Calculations on [Ti(NH3)(H2O)6]⁴⁺ in aqueous solution (monocapped trigonal prism, 2S+1 = 1) with B3LYP-D4/C-PCM with no outer waters yield a d(Ti–NH3) of 2.123 Å, a shortest titanium–water bond length of 1.995 Å and a length of the longest titanium–water bond of 2.100 Å.